DFT results

| compound | case | method | In(central)–As(leaving) bond length [Å] | magnitude of the imaginary vibrational frequency [cm⁻¹] |
|---|---|---|---|---|
| third saddle point along the reaction path for In–As bond rupture by H2SO4 in water-solvated In(OH)2(H2O)-AsH2 (cluster model for InAs) | 3 further explicit waters, etchant at 1 mol/L, its parts already together, a path on which the metal first binds the new group; at this point: In-As breaks | B3LYP-D4/C-PCM | 3.239 | 59 |